First-principles data

With PBEsol on HSE06 geometries, we obtain for a pair made of a Ga vacancy and Al substituting for Ga in InGaZnO4 (indium gallium zinc oxide) [P2/m] (Ga and Zn ordered in rows, charge -2, spin 1/2, about Cs symmetry, nucleus: O with 1 Al at 1.91 Å and 3 In at 2.21 to 2.24 Å, 2.61 Å from the atom with the most spin) a ¹⁷O isotropic hyperfine coupling constant of -0.40 MHz, an electron–nuclear dipolar coupling constant T for ¹⁷O (A∥ = A_iso + 2T) of -6.40 MHz, an oxygen-17 quadrupole coupling constant (QCC) of -0.74 MHz and a Voronoi spin population of the atom of 0.039 electrons.
With PBEsol ΔSCF on r²SCAN+rVV10 geometries, we obtain for an O atom (bonded to H and C, and to W of the surface; donating an H bond to O) of intact adsorbed hexafluoroacetylacetone (enol) on clean W(110) (coverage 0.88 per nm²) (remark: not checked against measurements) a core-level O 1s binding-energy shift (relative to O bonded to H and C in gaseous Hhfac, after adding the adsorbate-free surface's work function) of -2.58 eV.